LDA run on Hg2Cd2SSe3 in P3m1, (11-20) slab, 4.3 Å film finished: computed direct band gap = 1.992 eV
HSE06 run on Al2BaSi2 in I4/mmm finished: density of states N(E) averaged over approximately EF ± 0.4 eV = 0.209 states/eV per atom
HSE06 run on CuBaSe2 in P4/nmm finished: computed electronic band gap = 0.0 eV
r2SCAN run on AgY5S4 in C2/m finished: mean interatomic distance between sulfur and its 6 nearest neighbouring atoms = 2.788 Å
HSE06 run on AlNb2Sb3 in P-4m2 finished: density of states N(E) averaged over approximately EF ± 0.4 eV = 0.184 states/eV per atom
PBEsol+SOC run on PuSb in Fm-3m, (110) slab, 10.9 Å film finished: work function = 3.6 eV
PBEsol run on Ir3Ru in P-6m2 finished: density of states N(E) averaged over approximately EF ± 0.4 eV = 1.006 states/eV per atom
r2SCAN+rVV10 run on AlZnNiSc in Imm2 finished: density of states N(E) averaged over approximately EF ± 0.4 eV = 0.428 states/eV per atom